Pb2SnTiO6 [P4/mmm], at 9 GPa by PBEsol => change in volume -4.516 %
eskolaite (chromium sesquioxide), at a pressure of 10 GPa by PBE => change in volume -4.307 %
MoAsBr [R3m, #160], at a pressure of 1 GPa by PBE+D3(BJ) => change in volume -1.759 %
CdCl2-type nickelous chloride, at a pressure of 4.5 GPa by PBE+D3(BJ) => change in volume -10.52 %
TaVS5 [I4mm, #107], at a pressure of 1 GPa by PBEsol => change in volume -1.790 %
SnCdTe2 [P-6m2, #187], at a pressure of 4 GPa by rev-vdW-DF2 => change in volume -16.64 %
Mo2Re2SSe7 [P3m1, #156], at a pressure of 4 GPa by r²SCAN+D3(BJ) => change in volume -6.757 %
Sn2CGe [P-4m2, #115], at a pressure of 4 GPa by PBEsol => change in volume -4.447 %
WS2 [P63/mmc], at 2 GPa by PBE+D3(BJ) => change in volume -3.205 %
copper monoxide [P6_3/mmc, #194], at a pressure of 3 GPa by PBE+D3(BJ) => change in volume -6.263 %
KLaZr2O6 [I-42m], at 1.5 GPa by LDA => change in volume -0.833 %
GdYbAl2O6 [P-3m1], at 5 GPa by PBEsol => change in volume -2.501 %
MoVP2I2 [P-6m2, #187], at a pressure of 0.5 GPa by rev-vdW-DF2 => change in volume -1.640 %
Ba2Hf2Se3Te3 [P-6m2], at 2 GPa by PBE => change in volume -5.462 %
TaNb5N6 [P-6m2, #187], at a pressure of 20 GPa by PBE => change in volume -5.399 %
ZrTiSi2 [Pmm2, #25], at a pressure of 10 GPa by PBE => change in volume -7.308 %
Ge2ZrTiO6 [P4/mmm, #123], at a pressure of 2 GPa by PBE => change in volume -1.190 %
NbBGe2 [R3m, #160], at a pressure of 15 GPa by PBEsol => change in volume -9.219 %
Cd2SnMgO4 [P4mm, #99], at a pressure of 5 GPa by PBE => change in volume -10.01 %
carborundum [P3m1, #156], at a pressure of 4.5 GPa by PBE => change in volume -2.006 %
Na2CoGaO4 [P-3m1, #164], at a pressure of 5 GPa by PBE => change in volume -3.590 %
zinc germanium dinitride [P-6m2, #187], at a pressure of 3 GPa by PBE+D3(BJ) => change in volume -3.800 %
InGa3Te2Se2 [P3m1, #156], at a pressure of 1 GPa by PBE+D3(BJ) => change in volume -3.208 %
Co2Cu [I4/mcm], at 9 GPa by PBE => change in volume -4.828 %
HfNbO4 [P-4m2, #115], at a pressure of 3 GPa by PBE => change in volume -1.644 %
InGaSb2 [P3m1, #156], at a pressure of 0.5 GPa by PBE => change in volume -1.223 %
VTaC2 [P-6, #174], at a pressure of 10 GPa by PBEsol => change in volume -3.635 %
MgGeSn4O6 [P4mm], at 4.5 GPa by rev-vdW-DF2 => change in volume -10.80 %
HfV4C3 [P6_3/mmc, #194], at a pressure of 2.5 GPa by r2SCAN => change in volume -1.110 %
CoAl2 [P-3m1, #164], at a pressure of 8 GPa by PBEsol => change in volume -5.512 %
Ba2FeMoSe6 [I4/m, #87], at a pressure of 4.5 GPa by PBEsol (remark: doubtful) => change in volume -6.977 %
gallium mononitride, at a pressure of 2.5 GPa by PBE => change in volume -1.411 %